rev-vdW-DF2 run on a single Bi adatom on bare β-Mo2N(001) finished: distance to the nearest Mo atom (at its lowest site) = 2.91 Å, height above the clean surface's outermost atom (at its lowest site) = 1.79 Å, Bader charge (at its lowest site) = -0.25 e, magnitude of its Hirshfeld spin moment (at its lowest site) = 0.00 μB
PBEsol run on lone In ad-atom on Mo(100) finished: distance to the nearest Mo atom (at its lowest site) = 2.83 Å, height above the clean surface's outermost atom (at its lowest site) = 1.64 Å, Bader charge (at its lowest site) = -0.18 e, magnitude of its Hirshfeld spin moment (at its lowest site) = 0.00 μB